Computed values

Compound	Space group	Case	Method	Remark	Result
SrScIr4	F-43m	neutral Sr vacancy, 24-atom cell	PBEsol	-	electronic density of states near the Fermi level (within about 0.4 eV) 0.767 states/eV per atom
WSnSe4	P-6m2, #187	tantalum on the tungsten site (Ta_W), 1-in-4 replacement	LDA	-	electronic density of states near the Fermi level (within about 0.4 eV) 0.365 states/eV per atom
Mo5B2Si	Fmmm, #69	-	PBEsol	-	electronic density of states near the Fermi level (within about 0.4 eV) 0.621 states/eV per atom
HfZr3Sn4Se16	-	sheet	PBE	-	electronic density of states near the Fermi level (within about 0.4 eV) 0.213 states/eV per atom
In2AlN2As	Pm, #6	zinc on the aluminum site (Zn_Al) (site 1 of 2), 1-in-4 replacement	PBE	-	electronic density of states near the Fermi level (within about 0.4 eV) 0.082 states/eV per atom
Ta3WMo2	Amm2, #38	silver on the molybdenum site (Ag_Mo) (14-fold site), Ag doping level: 25%	PBEsol	-	electronic density of states near the Fermi level (within about 0.4 eV) 0.776 states/eV per atom
Re3MoO12	P4/mmm, #123	-	PBEsol	-	electronic density of states near the Fermi level (within about 0.4 eV) 0.203 states/eV per atom
Ag2MnSiO4	P-3m1	under +3% of biaxial strain in the (0001) plane (on the ordered crystal's own axes)	PBE+U	-	electronic density of states near the Fermi level (within about 0.4 eV) 0.185 states/eV per atom; spin polarisation near the Fermi level 59.03 %; largest local spin magnetic moment μ_spin 3.381 Bohr magnetons
Zr5Al2C3	R-3m, #166	tantalum on the zirconium site (Ta_Zr) (site 1 of 3), Ta doping level: 20%	PBEsol	-	electronic density of states near the Fermi level (within about 0.4 eV) 0.350 states/eV per atom
Ti2CN	R-3m, #166	neutral nitrogen-on-carbon antisite defect (N_C), 28-atom simulation cell	LDA	-	electronic density of states near the Fermi level (within about 0.4 eV) 0.334 states/eV per atom
Ru3IrNi2Al6	P4mm, #99	zinc on the nickel site (Zn_Ni) (site 2 of 2), 1-in-4 replacement	rSCAN	doubtful: the average over energy may be far from the value at the Fermi level itself, and can even change the other way	electronic density of states near the Fermi level (within about 0.4 eV) 0.327 states/eV per atom
Zn2Cd3In3	P1	-	PBEsol	-	electronic density of states near the Fermi level (within about 0.4 eV) 0.344 states/eV per atom
CuSn3O4	Pmm2, #25	neutral oxygen-site vacancy (V_O) (next to 2 Cu and 2 Sn), 32-atom simulation cell	r2SCAN	-	electronic density of states near the Fermi level (within about 0.4 eV) 0.155 states/eV per atom
Hf3As2S3	P-62m, #189	neutral arsenic-site vacancy (V_As), 24-atom simulation cell	r2SCAN	-	electronic density of states near the Fermi level (within about 0.4 eV) 0.202 states/eV per atom
K2NiF4-type Sr2CrO4	-	-	PBEsol	-	electronic density of states near the Fermi level (within about 0.4 eV) 0.341 states/eV per atom; spin polarisation near the Fermi level 89.43 %
Ta2NbWO8	Imm2	-	r2SCAN	-	electronic density of states near the Fermi level (within about 0.4 eV) 0.369 states/eV per atom
HfZrC2	Pmmn	neutral Hf vacancy, 32-atom cell	LDA	-	electronic density of states near the Fermi level (within about 0.4 eV) 0.255 states/eV per atom
LiPt7	Fm-3m	Ag substituting for Pt (next to 2 Li and 10 Pt), 1 in 28	PBE	-	electronic density of states near the Fermi level (within about 0.4 eV) 1.010 states/eV per atom
PtSeTe	P3m1, #156	arsenic on the selenium site (As_Se), 1-in-9 replacement	PBE+D3(BJ)	-	electronic density of states near the Fermi level (within about 0.4 eV) 0.314 states/eV per atom
molybdenum diphosphide (MoP2)	C2/m, #12	-	PBEsol	-	electronic density of states near the Fermi level (within about 0.4 eV) 0.274 states/eV per atom
TiNi5	F-43m	neutral Ti vacancy, 24-atom cell	LDA	-	electronic density of states near the Fermi level (within about 0.4 eV) 1.344 states/eV per atom
HfMoN2	P-6m2	V substituting for Mo, 25% V	PBEsol	-	electronic density of states near the Fermi level (within about 0.4 eV) 0.543 states/eV per atom
PtSTe	P-3m1, #164	neutral sulfur-on-tellurium antisite defect (S_Te), 24-atom simulation cell	LDA	-	electronic density of states near the Fermi level (within about 0.4 eV) 0.392 states/eV per atom
ZnBi	Pbca, #61	lead on the bismuth site (Pb_Bi), Pb doping level: 12.5%	r2SCAN	-	electronic density of states near the Fermi level (within about 0.4 eV) 0.236 states/eV per atom
Be3Ga	P-6m2	-	PBEsol	doubtful	electronic density of states near the Fermi level (within about 0.4 eV) 0.237 states/eV per atom
WZrS2Te2	P-6m2, #187	selenium on the tellurium site (Se_Te), 1-in-8 replacement	r2SCAN+rVV10	-	electronic density of states near the Fermi level (within about 0.4 eV) 0.463 states/eV per atom
LiTi2O4	I41/amd, #141	neutral lithium-on-titanium antisite defect (Li_Ti), 28-atom simulation cell	PBE	-	electronic density of states near the Fermi level (within about 0.4 eV) 0.161 states/eV per atom
iron diantimonide (FeSb2)	Pnnm, #58	tin on the antimony site (Sn_Sb), Sn doping level: 6.25%	PBEsol	-	electronic density of states near the Fermi level (within about 0.4 eV) 0.775 states/eV per atom
HfZrN2	P3m1, #156	titanium on the zirconium site (Ti_Zr) (site 3 of 3), Ti doping level: 16.7%	PBEsol	-	electronic density of states near the Fermi level (within about 0.4 eV) 0.339 states/eV per atom
cubic palladium disulfide	-	-	LAK	doubtful: the average over energy may be far from the value at the Fermi level itself, and can even change the other way	electronic density of states near the Fermi level (within about 0.4 eV) 0.556 states/eV per atom
face-centered cubic titanium	-	-	RPBE	-	electronic density of states near the Fermi level (within about 0.4 eV) 1.747 states/eV per atom
TiMn2B6	R-3m, #166	neutral hydrogen at an interstitial site (H_i), 36-atom simulation cell	PBE	-	electronic density of states near the Fermi level (within about 0.4 eV) 0.442 states/eV per atom; spin polarisation near the Fermi level 1.52 %; net spin magnetisation per cell 14.54 Bohr magnetons; largest local spin magnetic moment μ_spin 1.895 Bohr magnetons